First-principles data

| compound | symmetry | system | functional | remark | result |
|---|---|---|---|---|---|
| cadmium bromide | - | atomically thin sheet | PBEsol+D3 | - | electron affinity χ 4.09 eV |
| tetragonal Cd4CoCu3 | P4/mmm, No. 123 | - | r2SCAN-L | doubtful: it includes the strain energy of another functional's geometry | formation energy per atom 0.15 eV atom⁻¹ |
| A15 Mo3Si | Pm-3n | - | DFT (LDA) | doubtful: the k-mesh, or the interpolation on it, may be too coarse | DOS within ~0.4 eV of E_F 0.493 states/eV per atom |
| orthorhombic AgSbTe | Pnma, No. 62 | - | MS-PBEl | - | DOS within ~0.4 eV of E_F 0.138 states/eV per atom |
| Ti4NiPt | P4/nmm | 2 + 2 superlattice | EV93 | - | DOS within ~0.4 eV of E_F 0.813 states/eV per atom |
| orthorhombic Cu2GeTeSe2 | Cmc21, No. 36 | - | PBEsol+D3(BJ) | - | power reflection coefficient at 589 nm 36.90 %; index of refraction at 589 nm 3.249; k at 589 nm 1.594; index of refraction at 193 nm 1.948; k at 193 nm 2.205 |
| hexagonal PuGaSn | P6/mmm, No. 191 | 1 + 1 superlattice | DFT (PBEsol) | - | DOS within ~0.4 eV of E_F 1.865 states/eV per atom; spin polarization around the Fermi energy 72.80 %; max. atomic spin moment m_s 5.328 μ_B |
| tetragonal Sr2Mg2BiSb | I4mm, No. 107 | 1 + 1 superlattice | DFT (PBEsol) | - | cell volume per atom 29.6 Å³ per atom |